Calculated properties

When the reaction Al(acac)I2* → Al(acac)I* + I* on Al/Rh-terminated RhAl(110) (acac: acetylacetonate) is calculated with harmonic transition-state theory on RPBE//rev-vdW-DF2 (remark: the barrier may be too low, as DFT didn't follow the whole path), the log10 of the reactive sticking coefficient at 300 °C is 0.0.
When Ga2 La1 Rh3 (P6/mmm) (geometry optimized at the r²SCAN level) is calculated with r2SCAN with spin–orbit coupling + Boltzmann transport with a constant mean free path (remark: not checked against measurements), the three-axis-averaged transverse orbital Δρ/ρ(0) at Bℓ = 100 T nm (ℓ the mean free path) is 1.1 %, the three-axis-averaged transverse orbital Δρ/ρ(0) at Bℓ = 1000 T nm (ℓ the mean free path) is 29 %, the relative resistivity change from orbital motion in a longitudinal magnetic field, averaged over three axes at Bℓ = 100 T nm is 0.54 % and the relative resistivity change from orbital motion in a longitudinal magnetic field, averaged over three axes at Bℓ = 1000 T nm is 11 %.
We ran r²SCAN on Ag1 Al1 Li2 (F-43m) (remark: not checked against measurements) and found that its ρ₀λ figure of merit in the constant-mean-free-path approximation is 8.88 ×10⁻¹⁶ Ω m².
We ran a collision-limit estimate on CCSD(T)//PBE0-D3(BJ) with Lindemann falloff on the gas-phase reaction TiI4 → TiI3 + I (remark: not checked against measurements) and found that its upper bound on the rate constant as log10(k/s⁻¹), 300 °C, 100 Pa N2 is -7.2.